Simulation summary

low quartz (silicon(IV) oxide), Ge–C complex (Ge_Si–C_O), charge -2, atom: C with 2 Si at 1.75 to 1.79 Å and 1 Ge at 1.81 Å, part of the defect / r2SCAN ΔSCF (remark: such values missed their lab check) / C 1s XPS chemical shift vs. C on the Si site (q = 0) -11.87 eV / initial-state term of ΔEB(C 1s) (reference: C on the Si site, defect charge 0) -10.57 eV / final-state component of the C 1s CLS (vs. C_Si with q = 0) -1.30 eV
Ru(0001) slab with an ordered (2×2) overlayer of O adatoms in threefold hcp positions (¼ monolayer), C atom (bonded to H, 2 C and Hf; one of 10 alike) of intact adsorbed HfCp2Me2, coverage 0.99 per nm² / r2SCAN ΔSCF on r2SCAN+rVV10 geometries (remark: not checked against measurements; at best metastable, as a reacted form is lower; the hole is probably overscreened in this small cell) / core-level C 1s binding-energy shift (relative to C bonded to H, 2 C and Hf in gaseous HfCp2Me2, after adding the adsorbate-free surface's work function) 0.34 eV / final-state (screening) part of the C 1s shift (relative to C bonded to H, 2 C and Hf in gaseous HfCp2Me2, after adding the adsorbate-free surface's work function) -1.32 eV